Calculated properties

Task: estimate the r²SCAN molecular dynamics result for a primary knock-on nitrogen atom in Si3N4 (β-Si3N4 lattice, threefold-axis site, 3 Si nearest neighbours, 182-atom supercell, 0 K, recoil roughly along a bond, 3° off it, toward that neighbour, 3° from the closest bond direction, 87° from the c axis, line passing 0.1 Å from the Si atom 1.7 Å ahead, one trajectory after a 51.4 eV kick).
Answer: PE at 293.02 fs, referenced to the perfect lattice 21.86 eV and PE at 439.25 fs, referenced to the perfect lattice 17.11 eV

Task: estimate the harmonic transition-state theory on optB88-vdW//rev-vdW-DF2 result for dissociation of adsorbed CH3CH2C into CH3CHC* and H* on Al-terminated ZrAl3(110) (D0₂₃ structure) (remark: the same calculation in rev-vdW-DF2 missed its lab check on barriers).
Answer: log10(k_f/s⁻¹) at 200 °C 7.8, log10(k_f/s⁻¹) at 300 °C 8.6, log10(k_f/s⁻¹) at 400 °C 9.2 and log10 of the reverse rate constant in s⁻¹ at 300 °C, per site at unit coverages 8.5

Task: estimate the RPBE//r²SCAN+rVV10 result for the reaction Sc* + 3 F* + Si(CH3)3(OCH3)(g) → Sc vacancy + ScF2(OCH3)(g) + SiF(CH3)3(g) at a top Sc atom (originally bonded to 6 F) on ScF3(100) (6-fold coordinated site) (lateral cell area of 1.62 nm²) (remark: r2SCAN+rVV10 missed its lab check on which materials etch; includes a rearrangement of the surface; the vacancy's form may be peculiar to r2SCAN+rVV10).
Answer: net reaction energy per atom removed 4.10 eV

Task: estimate the r²SCAN result for C at the Σ3 (111)[1-10] symmetric tilt grain boundary of bcc Ta (area per solute atom of 0.76 nm²) (remark: not checked against measurements; the host has moments that may be an artifact).
Answer: solute energy at the most stable free-surface site on either side of the fracture, relative to interstitial solution in bulk Ta (negative = segregates) -0.09 eV

Task: estimate the DD-RSH-CAM result for H_O in bixbyite Y2O3 (remark: this charge state isn't settled).
Answer: nearest-neighbour H–Y distance, charge state -3 2.29 Å and H dopant offset from the lattice site at q = -3 2.32 Å

Q: What does r²SCAN give for P6_3mc InN with a substitutional Se_N concentration of 4.5×10²⁰ cm⁻³ (1.39% of N sites) (neutral dopants in a periodic supercell, undoped r2SCAN lattice parameters, without SOC) (remark: the same calculation in HSE06 missed its lab check)?
A: The rigid-band blue shift of the absorption edge of the undoped host at the same electron density is 1.357 eV, the optical effective mass m*_opt from rigidly filling the undoped host's conduction band with as many electrons is 0.334 m₀ and the unscreened Drude plasma frequency of the pure host with equivalent rigid-band electron doping is 1.36 eV.

Q: What does r²SCAN give for an O atom (bonded to 3 In and 1 Ga; 3.38 Å from the defect) at an O vacancy holding one H (charge -1; as H on metal; the missing O was bonded to 1 In, 2 Ga and 1 Zn; nearest metals Ga at 1.5 Å, Zn at 1.7 Å, In at 2.4 Å, Ga at 2.5 Å and Ga at 2.9 Å) in amorphous InGaZnO4 (remark: such values missed their lab check; a learned potential made the glass; it may ionize in a larger cell; metals trap two of the electrons, and in HSE06 such forms are almost never as stable as charge +1)?
A: The ¹⁷O quadrupolar coupling constant C_Q is 2.80 MHz and the electric field gradient asymmetry parameter is 0.56.

Task: estimate the ωB97X-D3(BJ) result for the gas-phase ligand exchange HfH3F + SiH4 → HfH4 + SiH3F.
Answer: reaction entropy change ΔS at 298 K and a pressure of 1 bar -0.5 J/(mol K) and ZPE correction to ΔH_rxn -2.0 kJ mol⁻¹

Q: What does rev-vdW-DF2 give for the band of the skeletal bend at CH bonded to two C and Hf (the lower in wavenumber of 2 such; 2 modes per cell) at the reacting site before the step O-Hf(C5H5)(OH)2* + H2O → O-Hf(OH)3* + CpH (earlier: HfCp(NMe2)3 binds at O-H and loses NMe2 as HNMe2, then H2O replaces the grafted group's NMe2 with OH, releasing HNMe2 (twice)) on low-cristobalite SiO2(101) (single-silanol coverage: 4.9 nm⁻²) (lateral cell size 1.6 nm²) (remark: such values missed their lab check in r2SCAN+rVV10)?
A: The intensity-weighted average harmonic wavenumber is 608 cm^-1.

Task: estimate the r²SCAN result for missing O atom near the interface of an Al2SiO5 film on GaN(0001) (amorphous Al2SiO5 on GaN(000-1) (N face), interface no. 2, 4.8 Å from the interface into the Al2SiO5, site with 3 Al nearest neighbours) (remark: one site in one model; shallow levels aren't counted; includes a wider rearrangement of the stack; a lower structure may be missing).
Answer: charge state with the lowest formation energy at every Fermi level in the GaN gap 2 e

Task: estimate the PBEsol on HSE06 geometries result for Y_Hf-Nb_Hf in monoclinic HfO2 (space group P21/c) (charge +1, spin 1/2, about C1 symmetry, nucleus: Y with 7 O at 2.16 to 2.37 Å, part of the defect, 2.37 Å from the atom with the most spin) (remark: the isotropic part lacks core polarization).
Answer: ⁸⁹Y isotropic hyperfine coupling constant 2.13 MHz and anisotropic ⁸⁹Y hyperfine parameter b (A∥ = a + 2b) -0.04 MHz

Q: What does RPBE//rev-vdW-DF2 give for the dissociation Si2H6* → SiH3SiH2* + H* on the mixed Ru/Si-terminated RuSi(110) surface (CsCl structure) precovered with 3.1 PF3 per nm² (simulation cell of 0.97 nm² in the surface plane) (remark: not checked against measurements; an adsorbate has partly split; it may split as it lands)?
A: The reaction energy with each species adsorbed separately is -0.21 eV.

Q: What does optB88-vdW on rev-vdW-DF2 geometries give for an ordered monolayer of the phosphonic acid C12H27O3P (R-PO(OH)2 → RPO3H* + H*, R = dodecyl, H* on a surface anion) on bare (110)-oriented RuO2 surface (coverage 3.4 molecules nm⁻², 2 per surface cell) (remark: not checked against measurements; r2SCAN+rVV10's magnetism here may be an artefact; noisy by about 0.05 eV)?
A: The substrate work function before coating is 5.76 eV.

Task: estimate the r²SCAN result for Pt_Ru in tetragonal Ru2Al3 (space group I4/mmm) (remark: not checked against measurements).
Answer: dissolution energy of Pt with elemental bulk Pt and Ru as reference states -0.92 eV

Task: estimate the HSE06+D3(BJ)//r²SCAN+rVV10 result for a supported Au_4 cluster on 1L SnS2 (1T polytype) (best structure from the search, no reaction with the substrate) (remark: the same calculation in r2SCAN+rVV10 missed its lab check; rests on an intact structure that is metastable against reacting with the surface).
Answer: E_b/n relative to isolated adatoms (positive = attractive) 0.81 eV

Q: What does ωB97M-V/SMD//B3LYP-D4 with no outer waters give for the [Zn(C4H13N3)(H2O)3]²⁺ complex in water (octahedral, singlet, ligand bound by 3 amine N; ligand, in any protonation state: diethylenetriamine)?
A: The smallest Wiberg bond order of the Zn–N(amine) bonds to the ligand is 0.12, the max WBI(Zn–N_amine) to the ligand is 0.17, the minimum Zn–water Wiberg bond order is 0.07 and the Zn–H₂O Wiberg bond order (highest value) is 0.10.

Q: What does r²SCAN give for amorphous Hf2Si2O5N2 with one added Ir atom (charge state 0, averaged over cells) (remark: not checked against measurements; a learned potential made the glass)?
A: The barrier for 10 Å migration out of its deepest site is 3.12 eV.

Q: What does r²SCAN give for P substituting for W at the coincidence interface of tetragonal WSi2(110) with Ta-terminated WC-type TaN(0001) (substituting for W 0.5 Å from the interface plane, one solute atom per 0.71 nm², matched at 4:9 surface cells, rotated by 0.2°, TaN strained by 3.1% and 2.3%) (remark: not checked against measurements; an idealized interface, with no sites tried inside the TaN; the solute relaxes over 1 Å off that site)?
A: The E_seg relative to a substitutional site in bulk WSi2 (negative if bound) is -2.38 eV.

Q: What does r²SCAN give for Ru diffusion in fcc Rh along the Σ3 (112) symmetric tilt grain boundary with tilt axis [1-10] (remark: this method missed its lab check; not relaxed in its magnetic state)?
A: The change in diffusion activation energy from bulk to boundary (direction of lowest activation energy) is -1.22 eV and the E_a,gb(min) − E_a,bulk + ΔE_seg is -1.24 eV.

Task: estimate the binary-encounter-Bethe (BEB) theory on G0W0 levels//ωB97X-D3(BJ) result for gaseous GaCl2I (name: dichloroiodogallium) (remark: not checked against measurements).
Answer: electron energy at the ionization cross section maximum 65 eV

Q: What does rev-vdW-DF2 give for the transition state for diffusion of H into the N-terminated ε-TaN(10-11) surface (H coverage 1.2 atoms/nm², between the most stable subsurface sites at depths of up to 2.15 Å and 2.15–4.3 Å) (remark: the saddle leads to a state with a displaced host atom)?
A: The maximum atomic displacement d_max in the host is 1.06 Å and the lattice distortion energy of the host is 1.32 eV.

Q: What does rev-vdW-DF2//r²SCAN+rVV10 give for the etch reaction PbF2(s) + H(Me2amd)(g) → PbF(Me2amd)(g) + HF(g) (Me2amd = N,N'-dimethylacetamidinate) of bulk PbF2 (space group Fm-3m) (remark: only r2SCAN+rVV10 has a lab check's verdict)?
A: The net reaction energy per atom removed is 2.39 eV.

Q: What does binary-encounter-Bethe (BEB) theory on G0W0 levels//ωB97X-D3(BJ) give for gaseous PCl2Br (name: bromodichlorophosphine) (remark: not checked against measurements)?
A: The k_ion (Maxwellian electrons, k_BT = 2 eV) is 3.4e-16 m³/s, the k_ion (Maxwellian electrons, k_BT = 3 eV) is 3.1e-15 m³/s, the k_ion (Maxwellian electrons, k_BT = 5 eV) is 2.1e-14 m³/s and the k_ion (Maxwellian electrons, k_BT = 10 eV) is 1.1e-13 m³/s.

Task: estimate the HISS result for V_In-Ga_In in bixbyite In2O3 (6-fold O-coordinated In site (mean distance 2.19 Å) and 6-fold O-coordinated In site (mean distance 2.19 Å), total magnetic moment 1 μB for q = 0 and 0 μB for q = -1) (remark: such values missed their lab check).
Answer: vertical photoionization energy for electron emission from charge state -1 2.45 eV

Task: estimate the PBE0-D3(BJ)/SMD//B3LYP-D4 result for the reaction between HCl and Al(OH)2(NHAlF2(H2O))(H2O) in water yielding Al(OH)2(NH2)(H2O) and AlF2Cl(H2O) (1 M undissociated species in pure water, implicit solvent only) (remark: checked against only a few measurements).
Answer: free energy of reaction ΔG_r (T = 25 °C) -57.0 kJ mol⁻¹

Q: What does ωB97M-V//ωB97X-D3(BJ) give for the gas-phase protolysis Ru(EtCp)(dmpd) + HI → Ru(dmpd)I + EtCpH (EtCpH: 1-ethylcyclopentadiene, dmpd: 2,4-dimethylpentadienyl) (remark: this method missed its lab check on transition metals' reaction enthalpies)?
A: The heat of reaction ΔH at 298 K is 135.2 kJ mol⁻¹, the reaction Gibbs energy Δ_rG at 100 °C and 1 bar is 113.1 kJ mol⁻¹, the reaction Gibbs energy Δ_rG at 200 °C and 1 bar is 107.6 kJ mol⁻¹, the reaction Gibbs energy Δ_rG at 300 °C and 1 bar is 102.4 kJ mol⁻¹ and the reaction Gibbs energy Δ_rG at 400 °C and 1 bar is 97.4 kJ mol⁻¹.

Q: What does r²SCAN+rVV10 give for a CuInP2S6-type monolayer of AgScP2S6 (relaxed from a polar start, dipole pointing up) (remark: not checked against measurements; it has no polar well)?
A: The valence band maximum relative to the vacuum above (at M) is -6.386 eV and the CBM energy at the K point referenced to the top-surface vacuum level is -4.136 eV.

Task: estimate the r²SCAN+rVV10 + spin-orbit coupling result for Mg adatom on a freestanding 2H-MoTe2 monolayer (remark: such values missed their lab check).
Answer: (+1/0) defect level above the top of the valence band 0.46 eV, (+1/0) defect level below the bottom of the conduction band 0.58 eV, vacuum-referenced (+1/0) charge transition level -4.49 eV, (0/-1) defect level above the top of the valence band 1.33 eV, (0/-1) defect level below the bottom of the conduction band -0.29 eV and vacuum-referenced (0/-1) charge transition level -3.61 eV

Task: estimate the HSE result for W_Si in 3C-SiC (3C polytype, charge +1, spin 1/2, about D2d symmetry, nucleus: Si with 4 C at 1.88 to 1.89 Å, 5.34 Å from the atom with the most spin, mean of 8 alike) (remark: the isotropic part lacks core polarization).
Answer: smallest-magnitude principal value of the ²⁹Si hyperfine tensor -1.61 MHz, ²⁹Si principal hyperfine coupling constant (intermediate in magnitude) -1.67 MHz and ²⁹Si HF tensor principal value A_ii (largest in magnitude) -1.96 MHz

Q: What does r²SCAN molecular dynamics give for the recoil ejection of TiO2 from the surface of (100) surface of TiN, bare before 5.6 N per nm² were replaced by O (whole-group outward normal kick of TiO2 (shared ligands counted), surface bonds 3 Ti-N + 8 O-Ti, Ti depth 0.27 Å below the highest atom, 0.71 nm² cell at 0 K) (remark: not checked against measurements; the threshold for a recoil of one of its atoms alone could be quite different)?
A: The recoil ejection threshold is 16.7 eV and the E_th(recoil)/E_removal(frozen atoms) is 1.01.

Task: estimate the optB88-vdW//rev-vdW-DF2 result for Pt(PF3)2* → Pt(PF3)* + PF3* on Pt(111) (remark: the same calculation in rev-vdW-DF2 missed its lab check; the barrier may be far too high, as the top wasn't joined to the reactant; no saddle, as the path falls straight to the products).
Answer: barrier along the proposed path, relative to the adsorbed reactant 0.36 eV

Task: estimate the DD-r²SCAN result for Bi_Si-B_Si in diamond cubic Si (most stable geometry for each charge state).
Answer: relaxation volume in charge state 0 -1.4 Å^3, rate of change of formation energy with (001) in-plane biaxial tensile strain at charge 0 11 meV/%, lowest slope of formation energy vs. tensile strain among defect orientations, uniaxial stress along [110], charge 0 -3 meV/% and maximum ∂E_form/∂ε over orientations, uniaxial tension along [110] with lateral relaxation, charge state 0 13 meV/%